Calculated properties

r2SCAN+rVV10 predicts that the etch step COF2(g) → COF (on 1 O and 1 Zn) + F (on 2 Zn) (COF2 breaking its C-F bond) on clean (10-10) face of ZnO in the wurtzite structure (periodic slab with a lateral area of 1.34 nm²) (remark: the saddle covers only a later part of the step; charges from the smooth valence density) has a transition-state Bader charge q of the reacting zinc atom of 1.32 e, a transition-state Bader charge q of the reacting oxygen atom of -1.24 e, a transition-state Bader charge q of the reacting carbon atom of 2.31 e and a transition-state Bader charge q of the reacting fluorine atom of -0.62 e.